| Crystal | Space group | System | Functional | Remark | Result |
|---|---|---|---|---|---|
| CsHgFCl2 | P21/m | O substituting for F, 1 in 6 | DFT (PBEsol) | - | net spin moment of the cell 1 μB |
| LaO₂ | Immm, no. 71 | Zr substituting for La, 1 in 10 | DFT (PBEsol) | - | net spin moment of the cell 1 μB; largest spin moment on one atom 0.269 μB |
| Mg2CoWO6 | R3 | Ag substituting for Mg (site 1 of 2), 1 in 8 | r²SCAN+rVV10 | - | net spin moment of the cell 13 μB |
| Mg₃O₈V₂ | Cmce, no. 64 | Sb substituting for Mg (site 2 of 2), 1 in 6 | EV93 | - | net spin moment of the cell 0.989 μB; largest spin moment on one atom 0.482 μB |
| 2H-SiC | P63mc | Au substituting for Si, 1 in 36 | r²SCAN+D3(BJ) | doubtful | net spin moment of the cell 3 μB |
| Ca₄MgS₅ | Immm, no. 71 | neutral Ca vacancy (site 2 of 2), 30-atom cell | mBEEF | doubtful: the moment doesn't fit the electron count, so bands are partly filled on this k-mesh | net spin moment of the cell 1.231 μB; largest spin moment on one atom 0.173 μB |
| ordered Hf₀.₇₅Zr₀.₂₅S₁.₂₅Se₀.₇₅ | P3m1, no. 156 | vanadium substituting for Hf (site 2 of 3), 1 in 9 | DFT (PBEsol) | doubtful: the moment doesn't fit the electron count, so bands are partly filled on this k-mesh | net spin moment of the cell 1.226 μB; largest spin moment on one atom 1.525 μB |
| In5Ga2P7 | R3m | Ge substituting for Ga (site 2 of 2), 1 in 6 | AK13 | doubtful: the moment doesn't fit the electron count, so bands are partly filled on this k-mesh | net spin moment of the cell 0.879 μB; largest spin moment on one atom 0.135 μB |
| Gd₂Nb₂O₇P | P1, no. 1 | middle pair | DFT (PBEsol) | - | net spin moment of the cell 28 μB; largest spin moment on one atom 6.881 μB; interaction energy of the pair (negative for attraction) -3.511 eV |
| Ba₅Nb₄O₁₅ | P3̄m1, no. 164 | Co substituting for Nb (3-fold site), 1 in 4 | DFT-LDA | - | net spin moment of the cell 2 μB; largest spin moment on one atom 1.135 μB |
| CrLaS₃ | Pnma, no. 62 | P substituting for S (next to 2 Cr), 1 in 24 | r²SCAN+rVV10 | - | net spin moment of the cell 23 μB; largest spin moment on one atom 2.881 μB |
| Ba₃OS₂ | P3̄m1, no. 164 | neutral Ba vacancy (next to 3 O and 3 S), 24-atom cell | AM05 | doubtful: the moment doesn't fit the electron count, so bands are partly filled on this k-mesh | net spin moment of the cell 1.833 μB; largest spin moment on one atom 0.257 μB |
| wolframite NiO₄W | - | In substituting for Ni, 1 in 4 | DFT (PBEsol) | not the ground state | net spin moment of the cell 5 μB; largest spin moment on one atom 1.405 μB |
| 8H-SZn | P6₃mc, no. 186 | I substituting for S (site 4 of 4), 12.5% I | PBEsol+U | doubtful: the moment doesn't fit the electron count, so bands are partly filled on this k-mesh | net spin moment of the cell 0.619 μB; largest spin moment on one atom 0.141 μB |
| Mn3Al9Si | P63/mmc | Cr substituting for Mn, 1 in 6 | DFT (PBEsol) | doubtful: the moment doesn't fit the electron count, so bands are partly filled on this k-mesh | net spin moment of the cell 1.288 μB; largest spin moment on one atom 0.786 μB |
| monazite-type BiPO4 | P21/c | Ge substituting for P, 1 in 4 | PBEsol+D3(BJ) | doubtful: the moment doesn't fit the electron count, so bands are partly filled on this k-mesh | net spin moment of the cell 0.851 μB; largest spin moment on one atom 0.132 μB |